Al at the (11-23)[1-100] symmetric tilt grain boundary in hcp Ru, substituting on the most compressed Ru site, one solute atom per 0.83 nm²
functional: r²SCAN
remark: this method missed its lab check
E_seg vs. substitutional solute in bulk Ru (E_seg < 0: segregation favored): -0.19 eV